Formula; Symmetry; Case; Theory; out-of-plane strain ε⊥ for the (0001) orientation [%]
Sn2Ge2SSe3; R-3m; +0.8% biaxial strain in the (0001) plane; PBEsol; -0.783
ZrVWC2; R3m; -1.2% biaxial strain in the (0001) plane; PBEsol; 0.906
AuAlAsI; R3m; -0.8% biaxial strain in the (0001) plane; PBE; 0.541
α-LiAlO2; R-3m; -0.5% biaxial strain in the (0001) plane; PBEsol; 0.123